* alpha-quartz SiO2(0001) bearing 9.7 geminal silanol groups per square nanometer, Hf atom (in Cl3Hf; bonded to 3 Cl, and to 2 O of the surface) of the adsorbed product of the step O-H* + HfCl4 → O-HfCl3* + HCl, adsorbed at a surface density of 0.70 × 10¹⁴ per cm²: r2SCAN+rVV10 (remark: the product may have lower forms) minimum Hf–Cl bond length 2.33 Å, length of the longest hafnium–chlorine bond 2.38 Å, shortest Hf–O bond length to the surface 1.92 Å, longest Hf–O(surf) bond length 2.28 Å, perpendicular height above the outermost heavy atom of the adsorbate-free substrate 1.3 Å